At the DFT (r2SCAN) level, Co2Te3 (R-3c, #167) shows a net spin moment of 0.39 μB per atom.
At the DFT (r2SCAN) level, TiInCuSe3 (Cmcm, #63) shows an absorptive part of the interband relative permittivity at 3 eV of 9.4 and an absorptive part of the interband relative permittivity at 5 eV of 9.7.
At the r2SCAN+rVV10 level, Ba3Pd4Bi2Sb2 (P-3m1) shows a volume-normalized absorption cross section of a small nanosphere in water (400–700 nm) of 29 μm²/μm³ and a volume-normalized absorption cross section of a small nanosphere in water (700–1350 nm) of 8.2 μm²/μm³.
At the r2SCAN+rVV10 level, TcK6P4 (P63mc, #186) shows a volume of 30.7 Å³ per atom.
At the DFT (r2SCAN) level, V3Mo2Au (P4/mmm) shows a modulus of elasticity in shear of 82.0 GPa, an elastic modulus of 216 GPa, a Poisson's ratio (μ) of 0.32, a calculated density of 10.1 g/cm³, a B of 196 GPa and a Ranganathan–Ostoja-Starzewski anisotropy index of 0.18.
At the DFT (r2SCAN) level, AuGeP2 (I-42d) shows a d_NN(Ge–P) of 2.36 Å and a d_NN(Au–P) of 2.41 Å.
At the DFT (r2SCAN) level, BiAg5Mg6 (Immm, #71) shows a bulk resistivity times mean free path along the axis where the product is largest of 17.5 ×10⁻¹⁶ Ω m².
According to DFT (r2SCAN), Ag4SbTe (P4/mmm) has a DOS at E_F of 0.20 per eV per atom.
According to DFT (r2SCAN), GaZnRh2 (Fm-3m, #225) has a Rh 4d partial density of states at the Fermi level per eV per Rh atom of 0.40, a Zn 3d partial density of states at the Fermi level per eV per Zn atom of 0.013, a Ga 4s partial density of states at the Fermi level per eV per Ga atom of 0.026 and a Ga 4p partial density of states at the Fermi level per eV per Ga atom of 0.13.
At the DFT (r2SCAN) level, Zr2Co2Zn (Immm) shows a stiffness matrix element C44 of 28.4 GPa, a stiffness matrix element C55 of 54.2 GPa and a stiffness matrix element C66 of 56.0 GPa.
At the r2SCAN+rVV10 level, TcRb2IBr5 (I4mm, #107) shows a d_NN(Tc–Br) of 2.52 Å, a d_NN(Tc–I) of 2.72 Å and a d_NN(Rb–I) of 3.73 Å.
According to DFT (r2SCAN), ZnCo6Zr5 (Immm, #71) has a volume of 15.7 Å³ per atom.
At the DFT (r2SCAN) level, CdCaGe (P-62m, #189) shows a bulk resistivity times mean free path along the axis where the product is largest of 351 ×10⁻¹⁶ Ω m².
At the DFT (r2SCAN) level, ZrTi2Ge (Cmcm) shows a volume of 18.1 Å³ per atom.
According to DFT (r2SCAN), In5Pt2Y (Immm, #71) has a stiffness matrix element C11 of 129 GPa, a stiffness matrix element C12 of 71.7 GPa, a stiffness matrix element C13 of 65.3 GPa, a stiffness matrix element C22 of 149 GPa, a stiffness matrix element C23 of 78.3 GPa and a stiffness matrix element C33 of 154 GPa.
According to hybrid DFT (HSE06), ReSnO4Cl (Pmn21, #31) has a calculated smallest direct band-gap energy E_g,dir of 3.61 eV, a calculated band gap with SOC of 3.55 eV and a calculated minimum vertical band gap in the presence of SOC of 3.55 eV.
At the DFT (r2SCAN) level, Ba3Sr2Au4 (C2/m) shows a mean atoms-in-molecules (AIM) basin volume for Ba of 31.9 Å3, a mean atoms-in-molecules (AIM) basin volume for Sr of 33.5 Å3 and a mean atoms-in-molecules (AIM) basin volume for Au of 47.3 Å3.
According to r2SCAN+rVV10, LaZrTe3 (C2/m) has a net spin moment of 0.00 μB per atom.
At the DFT (r2SCAN) level, Np2InK3O9 (P-3m1, #164) shows a calculated smallest direct band-gap energy E_g,dir of 2.04 eV and a calculated band gap with SOC of 1.67 eV.
According to r2SCAN+U, PuBa6O8 (Fm-3m, #225) has an absolute difference between majority- and minority-spin VBM energies of 1.11 eV and an energy separation between the spin-up and spin-down conduction band minima of 0.43 eV.
At the DFT (r2SCAN) level, EuSO5H (P21/c, #14) shows an effective mass of holes in the b direction of 8.4 m0, a m_h* (18° from a*) of 10 m0 and a hole effective mass m_h* at 18° from [001] of 20 m0.
According to DFT (r2SCAN), Sc2Re3Al (P63/mmc) has a reflectivity at 450 nm of 56 %, a reflectivity at 550 nm of 59 %, a reflectivity at 633 nm of 56 % and a reflectivity at 650 nm of 56 %.
According to DFT (r2SCAN), FeMo8 (I4/mmm, #139) has a V_zz at the Fe nucleus of -0.39 ×10²¹ V/m² and a (V_xx − V_yy)/V_zz at the Fe site of 0.00.
At the DFT (r2SCAN) level, Pt2Pd7Fe2 (P-1, #2) shows a mean atoms-in-molecules (AIM) basin volume for Fe of 10.4 Å3, a mean atoms-in-molecules (AIM) basin volume for Pd of 15.0 Å3 and a mean atoms-in-molecules (AIM) basin volume for Pt of 17.4 Å3.